transition-state theory on rev-vdW-DF2 run on a single Zr adatom on monolayer 1T-SnS2 (remark: the same calculation in r2SCAN+rVV10 missed its lab check on barriers; the prefactor is assumed, and may be tenfold off) finished: Γ_hop per path in the easiest direction at 25 °C = 0.0029 s⁻¹, Γ_hop per path in the easiest direction at 100 °C = 4.4 s⁻¹, Γ_hop per path in the easiest direction at 250 °C = 20000 s⁻¹, Γ_hop per path in the easiest direction at 400 °C = 2.3e+06 s⁻¹
transition-state theory on PBEsol with r2SCAN+rVV10's prefactor run on single lead atom on the (110) face of copper (remark: the same calculation in r2SCAN+rVV10 missed its lab check on barriers) finished: Γ_hop per path in the easiest direction at 25 °C = 2.8e+08 s⁻¹, Γ_hop per path in the easiest direction at 100 °C = 1.5e+09 s⁻¹, Γ_hop per path in the easiest direction at 250 °C = 9.8e+09 s⁻¹, Γ_hop per path in the easiest direction at 400 °C = 2.8e+10 s⁻¹